DFT results

Q: What does PET-MAD-S 1.6 (machine-learned potential) give for In2PAs (space group P-3m1) (P-3m1 order with 25% unlike pairs)?
A: The energy difference ΔE with respect to the P-3m1 arrangement having 12% dissimilar-atom pairs is -0.167 meV per atom.